First-principles data

Compound  Symmetry  System  Functional  Mean density of states in a window of roughly ±0.4 eV centred on E_F [states/eV per atom]
Ti2C  Fd-3m  Ge substituting for Ti, 1 in 32  DFT (LDA)  0.559